Compound  Case  Functional  Remark  Result
the aqueous cleavage of the Ge-H bond of GeH2(SiH3)-H (a cluster model of SiGe) by water (helped by H3PO4)  3 further explicit waters, etchant at 1 mol/L, direct path with no adduct  B3LYP-D4/C-PCM  this method missed its lab check; ωB97M-V's barriers for Ge and SiGe are far above those from measured etch rates  Gibbs free energy rise ΔG (25 °C, between the two barrier-defining points of ωB97M-V) 147.9 kJ mol⁻¹
gaseous AsCl2(OiPr)⁺  doublet, cation of: dichloro(isopropoxy)arsine  ωB97X-D3(BJ)  the ion is at best metastable  Hirshfeld charge q(As) 0.61 e; lowest net atomic charge on Cl from Hirshfeld population analysis 0.09 e; highest Hirshfeld charge on any Cl atom 0.11 e; Hirshfeld charge on the isopropoxide ligand 0.20 e; integrated spin density on the As atom (Hirshfeld partitioning) 0.43; least positive Hirshfeld spin population of any chlorine atom 0.16